{"compound": "BaSnF6 (barium hexafluorostannate)", "space_group": "R-3, No. 148", "system": "+1.5% biaxial strain in the (0001) plane, other dimensions held", "method": "PBE", "mean electron mass [electron masses]": 0.64}
{"compound": "CdPbTe2", "space_group": "P-4m2", "method": "PBE", "mean electron mass [electron masses]": 0.25}
{"compound": "S2SeSn4Te", "space_group": "Pm, No. 6", "system": "+2.4% biaxial strain in the (001) plane, other dimensions held", "method": "optB88-vdW", "remark": "doubtful", "mean electron mass [electron masses]": 0.41}
{"compound": "Al8AsP3Sb4", "space_group": "R3m", "system": "+1% uniaxial strain along [11-20]", "method": "PBEsol", "remark": "doubtful: the gap is so narrow that the bands may be inverted", "mean electron mass [electron masses]": 0.16}
{"compound": "HgSe (mercury selenide)", "space_group": "P3221, No. 154", "method": "PW91", "mean electron mass [electron masses]": 0.68, "measured": "HgSe (F-43m): electron mass = 0.03 m_e (density-of-states)"}
{"compound": "MgHfO3 (magnesium hafnate)", "space_group": "Cmce, No. 64", "method": "PBEsol", "mean electron mass [electron masses]": 0.56}
{"compound": "HfTiO4", "space_group": "Pmn21", "system": "at 20 GPa", "method": "r²SCAN", "remark": "doubtful", "mean electron mass [electron masses]": 1.48}
{"compound": "Mg2O6SiZr", "space_group": "R3, No. 146", "method": "r²SCAN", "remark": "doubtful", "mean electron mass [electron masses]": 1.46}
{"compound": "LaLuSc2O6", "space_group": "P-3m1", "method": "LAK", "mean electron mass [electron masses]": 0.94}
{"compound": "SiO2 (silica)", "space_group": "C2, No. 5", "method": "PBE+D3", "mean electron mass [electron masses]": 3.69, "measured": "SiO2 (amorphous): electron mass = 0.5 m_e (film, tunnelling effective mass, thermally grown thin oxide, Fowler-Nordheim tunnelling)"}
{"compound": "C6Ge5Pb", "space_group": "P3m1, No. 156", "system": "on the lattice of PbSi5C6", "method": "PBEsol", "mean electron mass [electron masses]": 0.40}
{"compound": "BaO9SnSr2Ti2", "space_group": "P3m1, No. 156", "system": "+3% biaxial strain in the (11-20) plane, other dimensions held", "method": "PBE", "remark": "doubtful", "mean electron mass [electron masses]": 1.55}